Simulation summary

When the product adduct in the gas-phase ligand-exchange reaction of CoCl2 with AlI3 to give CoClI and AlClI2 (quartet) is calculated with r2SCAN-D4//ωB97X-D3(BJ) (remark: not checked against measurements), the relative enthalpy ΔH at 298 K (isolated reactants taken as zero) is -181.1 kJ mol⁻¹.
We ran PW6B95-D3(BJ)//ωB97X-D3(BJ) on the prereaction complex for gas-phase formation of Ta(OH)3Cl2 and HCl from Ta(OH)2Cl3 and H2O by protonolysis (singlet) (remark: not checked against measurements) and found that its relative enthalpy ΔH at 298 K (isolated reactants taken as zero) is -70.1 kJ mol⁻¹.
When an intermediate species in the vapor-phase ligand exchange of HfF4 with Ga(CH3)3 producing Hf(CH3)F3 and Ga(CH3)2F (singlet, with both the old and the new bonds) is calculated with PBE0-D3(BJ)//ωB97X-D3(BJ) (remark: not checked against measurements), the relative enthalpy ΔH at 298 K (isolated reactants taken as zero) is -38.3 kJ mol⁻¹.
We ran PBE0-D3(BJ)//ωB97X-D3(BJ) on an intermediate of the gas-phase reaction Hf(N(CH3)2)4 + Si(NH2)4 → Hf(N(CH3)2)3(NH2) + Si(NH2)3(N(CH3)2) (singlet, with both the old and the new bonds; second reactant: a molecular model of an amino group; surface modeled: silicon nitride) (remark: not checked against measurements) and found that its relative enthalpy ΔH at 298 K (isolated reactants taken as zero) is -69.4 kJ mol⁻¹.
We ran r2SCAN-D4//ωB97X-D3(BJ) on the prereaction complex for gas-phase formation of Ta(CH3S)(CH3)3Cl and HCl from Ta(CH3)3Cl2 and CH3SH by protonolysis (singlet) (remark: not checked against measurements) and found that its relative enthalpy ΔH at 298 K (isolated reactants taken as zero) is -20.3 kJ mol⁻¹.
We ran PBE0-D3(BJ)//ωB97X-D3(BJ) on an intermediate of the gas-phase ligand exchange SnCl2 + AlH(CH3)2 → SnHCl + Al(CH3)2Cl (singlet, with both the old and the new bonds) (remark: not checked against measurements) and found that its relative enthalpy ΔH at 298 K (isolated reactants taken as zero) is -144.7 kJ mol⁻¹.
When the reactant complex of the gas-phase protolysis NbH3Cp2 + HCl → NbH2Cp2Cl + H2 (singlet) is calculated with PW6B95-D3(BJ)//ωB97X-D3(BJ) (remark: not checked against measurements), the relative enthalpy ΔH at 298 K (isolated reactants taken as zero) is -29.1 kJ mol⁻¹.
When the product adduct in the gas-phase ligand-exchange reaction of MoOCl4 with Ga(CH3)3 to give MoO(CH3)Cl3 and Ga(CH3)2Cl (singlet) is calculated with PW6B95-D3(BJ)//ωB97X-D3(BJ) (remark: not checked against measurements), the relative enthalpy ΔH at 298 K (isolated reactants taken as zero) is -129.1 kJ mol⁻¹.
When the product complex of the gas-phase protolysis NbCp(CO)4 + N2H4 → Nb(NH2NH)(CO)4 + CpH (singlet) is calculated with PBE0-D3(BJ)//ωB97X-D3(BJ) (remark: not checked against measurements), the relative enthalpy ΔH at 298 K (isolated reactants taken as zero) is 119.1 kJ mol⁻¹.
We ran PW6B95-D3(BJ)//ωB97X-D3(BJ) on the product adduct in the gas-phase ligand-exchange reaction of NbF5 with Ga(CH3)3 to give Nb(CH3)F4 and Ga(CH3)2F (singlet) (remark: not checked against measurements) and found that its relative enthalpy ΔH at 298 K (isolated reactants taken as zero) is -91.9 kJ mol⁻¹.
When the reactant complex for gas-phase abstraction from RhH(CO)4 by atomic oxygen to give Rh(CO)4 and OH (triplet) is calculated with PBE0-D3(BJ)//ωB97X-D3(BJ) (remark: not checked against measurements), the relative enthalpy ΔH at 298 K (isolated reactants taken as zero) is -34.9 kJ mol⁻¹.
When the reactant adduct Al(N(CH3)2)3···CH3 of the gas-phase abstraction leading to Al(CH3NCH2)(N(CH3)2)2 + CH4 (doublet) is calculated with r2SCAN-D4//ωB97X-D3(BJ) (remark: not checked against measurements), the relative enthalpy ΔH at 298 K (isolated reactants taken as zero) is -111.9 kJ mol⁻¹.